formula	symmetry	case	theory	remark	energy of N2's fragments side by side by a learned potential, which relaxed the structures [eV]
Al2Co3Fe	P4/mmm, tetragonal	(110) surface plane	PET-MAD, on structures that it relaxed and DFT didn't	on (110), next to Al, Co and Fe	-1.59
Fe2MoB4	Immm, orthorhombic	(112) surface plane	PET-MAD, on structures that it relaxed and DFT didn't	on (112), next to B, Fe and Mo	0.09